| Crystal | Space group | System | Method | Remark | Result |
|---|---|---|---|---|---|
| PbCdSn2Se4 | No. 10 | Br atom occupying a Se lattice site (next to 1 Cd, 2 Pb and 3 Sn), on 1 of 16 sublattice sites | HSE | doubtful: it includes the strain energy of another functional's geometry | substitution energy 0.13 eV |
| SrPt4Ge12 | No. 204 | Si atom occupying a Ge lattice site, dopant: Si, 8.33% | rev-vdW-DF2 | - | density of states within about 0.4 eV of the Fermi level 0.469 states/eV per atom |
| Mg2ScSbO6 | No. 146 | neutral O vacancy (site 2 of 2), 40 atoms/cell | HSE | - | calculated widest gap near the Fermi level 3.239 eV; calculated gap between filled and empty levels 3.239 eV |
| Ti3SiCN | No. 164 | neutral C vacancy, relative to the pure elements, supercell of 48 atoms | r2SCAN+rVV10 | - | defect formation energy 2.57 eV |
| Sr2ScRuO6 | No. 148 | neutral Ru antisite on the Sr site, relative to the pure elements, supercell of 30 atoms | GGA-PBEsol | not the ground state | defect formation energy 6.98 eV |
| YSi3 | No. 139 | In atom occupying an Y lattice site (17-fold site), on 1 of 8 sublattice sites | r²SCAN | - | lattice constant a 7.216 Å; lattice constant c 10.94 Å; mean distance from the doped site to its 17 nearest neighbours 3.313 Å; change in volume per atom 0.828 % |
| AlInGa6Te6S2 | Cm | - | PET-OMat-S+D3(BJ) (machine-learned potential) | - | bulk modulus 28 GPa |
| ThRh2B2C | No. 139 | Ga atom occupying a B lattice site, on 1 of 10 sublattice sites | GGA-PBEsol | - | density of states within about 0.4 eV of the Fermi level 0.249 states/eV per atom |